- TiTaNbAl9 (Cm): DFT (r2SCAN) average bond length from Nb to its 12 closest atoms 2.819 Å, average bond length from Ta to its 12 closest atoms 2.818 Å
- TaNbB4 (Immm): DFT-PBE average bond length from Nb to its 12 closest atoms 2.445 Å